PBEsol on r²SCAN geometries predicts that one impact of a neutral 8 eV He atom on bare W(100) (incident along the normal, on a line that passes 1.46 Å from W at the top and 1.59 Å from W at the top, slab at 0 K, at the moment of the greatest force on the projectile) (remark: not checked against measurements; one trajectory, not a mean) has a potential energy (relative to the slab at rest and the projectile far away) of 5.95 eV.